{"formula": "a-Ge–Te–Se–S (14 at.% Ge, 16 at.% Te, 23 at.% Se and 47 at.% S)", "xc": "r2SCAN+rVV10", "remark": "a learned potential made the glass", "static permittivity εs": 10.6}
{"formula": "amorphous Si77Mg23 oxynitride with 43% N", "xc": "r2SCAN", "remark": "a learned potential made the glass", "ε(0)": 7.648}
{"formula": "a-As–Se–S (30 at.% As, 39 at.% Se and 31 at.% S)", "xc": "r2SCAN", "remark": "a learned potential made the glass", "ε(0)": 9.000}
{"formula": "amorphous zinc gallium zirconium oxide (Ga/(Zn+Ga+Zr) = 0.29, Zr/(Zn+Ga+Zr) = 0.15)", "xc": "r2SCAN", "remark": "a learned potential made the glass", "ε(0)": 13.944}
{"formula": "amorphous tin tungsten indium oxide (W/(Sn+W+In) = 0.19, In/(Sn+W+In) = 0.08)", "xc": "r2SCAN", "remark": "a learned potential made the glass", "ε(0)": 12.253}
{"formula": "amorphous zirconium lanthanum oxide (La/(Zr+La) = 0.27)", "xc": "r2SCAN", "remark": "a learned potential made the glass", "ε(0)": 24.324}
{"formula": "a-Ge–As–Te (24 at.% Ge, 20 at.% As and 56 at.% Te)", "xc": "r2SCAN", "remark": "a learned potential made the glass", "ε(0)": 20.409}
{"formula": "amorphous Zn-doped In₂O₃ (24 cation % Zn)", "xc": "r2SCAN", "remark": "a learned potential made the glass", "ε(0)": 15.597}
{"formula": "amorphous indium germanium oxide (Ge/(In+Ge) = 0.19)", "xc": "r2SCAN", "remark": "a learned potential made the glass", "ε(0)": 16.111}
{"formula": "amorphous tantalum yttrium aluminum oxide (Y/(Ta+Y+Al) = 0.21, Al/(Ta+Y+Al) = 0.13)", "xc": "r2SCAN", "remark": "a learned potential made the glass", "ε(0)": 17.516}
{"formula": "amorphous Ge29Se71", "xc": "r2SCAN", "remark": "a learned potential made the glass", "ε(0)": 7.410}
{"formula": "a-SiBON (21.8 at.% Si, 19.3 at.% B, 31.8 at.% O and 27.1 at.% N)", "xc": "r2SCAN", "remark": "a learned potential made the glass", "ε(0)": 5.109}
{"formula": "amorphous hafnium silicon niobium oxide (Si/(Hf+Si+Nb) = 0.27, Nb/(Hf+Si+Nb) = 0.22)", "xc": "r2SCAN", "remark": "a learned potential made the glass", "ε(0)": 14.179}
{"formula": "a-Ge–Sb–Te–Se (14 at.% Ge, 18 at.% Sb, 51 at.% Te and 17 at.% Se)", "xc": "r2SCAN", "remark": "a learned potential made the glass", "ε(0)": 27.909}
{"formula": "a-In–Si–Te (20 at.% In, 29 at.% Si and 51 at.% Te)", "xc": "r2SCAN", "remark": "a learned potential made the glass", "ε(0)": 16.536}
{"formula": "a-HfLaON (26.2 at.% Hf, 12.9 at.% La, 39 at.% O and 21.9 at.% N)", "xc": "r2SCAN", "remark": "a learned potential made the glass", "ε(0)": 24.488}